Simulation summary

LDA run on ZnGaAsS (R3m), +2.25% biaxial strain in the (0001) plane finished: calculated band gap = 0.86 eV
PBEsol run on double perovskite CaHe2ZrF6 finished: bulk modulus B = 59 GPa
TPSS run on MgSc2In (Fm-3m) finished: density of states N(E) averaged over approximately EF ± 0.2 eV = 0.839 states/eV per atom, mean Fermi speed = 2.433 10⁵ m/s
r2SCAN run on LaAg2Ga2 (I4/mmm) finished: phonon-limited basal-plane resistivity at room temperature = 22.89 μΩ·cm, phonon-limited resistivity along the c axis at room temperature = 13.65 μΩ·cm, electron-phonon coupling strength λ = 0.460, average distance an electron travels between collisions at room temperature = 7.474 nm
r2SCAN run on BaSr2Tl3S3Cl3 (Cm), +1% biaxial strain in the (001) plane finished: low-frequency dielectric constant = 10.4
rVV10 run on InGa3TeSeS2 (Cm) finished: bulk modulus B = 28 GPa
PET-MAD-S 1.6 (machine-learned potential) run on YPb2 (Cmcm), -1.5% biaxial strain in the (100) plane (remark: without LO-TO splitting) finished: highest optical phonon frequency at Γ = 148 cm^-1
HSE06 run on YCo2Ge2 (I4/mmm), -1.5% biaxial strain in the (001) plane finished: cell volume per atom = 15.1 Å³ per atom